{"compound": "ZnCd3Te3Se", "space_group": "R3m", "method": "PET-OMAD-S (machine-learned potential)", "C44 [GPa]": 13.64, "Voigt-Reuss-Hill Poisson ratio ν_VRH": 0.342, "vL (polycrystal) [km/s]": 3.350, "polycrystalline transverse sound velocity [km/s]": 1.642, "Debye temperature from elastic wave velocities [K]": 174.7}
{"compound": "gamma-Ca2SiO4", "space_group": "Pnma", "method": "GW (G0W0@r²SCAN)", "theoretical smallest valence-to-conduction band gap at the same k-point [eV]": 6.879}
{"compound": "BaSrTa2O6", "space_group": "P4/mmm", "method": "DFT-PBEsol", "lowest ω_opt(Γ) (< 0 if imaginary) [1/cm]": 74.68, "phonon resistivity ρph perpendicular to c at T = 300 K [μΩ-cm]": 9.427, "ρc (phonon-limited, 300 K) [μΩ-cm]": 9.341, "electron-phonon interaction constant lambda": 0.232, "300 K electron mean free path [nm]": 16.17}
{"compound": "H3S2", "space_group": "P1", "system": "under 1.5 GPa pressure", "method": "LMBJ", "theoretical bandgap energy [eV]": 4.63}
{"compound": "YScN2", "space_group": "C2/m", "method": "DFT-HSE06", "formation energy per atom [eV/atom]": -1.89}
{"compound": "Ba3Pb3Sr2Ta4O18", "space_group": "P-6", "method": "r²SCAN+rVV10", "volume per atom [A^3/atom]": 16.1}
{"compound": "AlBP2", "space_group": "P3m1", "system": "under 6 GPa pressure", "method": "DFT (LDA)", "volume per atom [A^3/atom]": 14.7}
{"compound": "Mg3Y6Al2In", "space_group": "Immm", "system": "[010]–[001] shear strain: +1.5%", "method": "DFT-PBEsol", "remark": "without LO-TO splitting", "highest phonon wavenumber at q = 0 (without LO–TO splitting) [1/cm]": 253}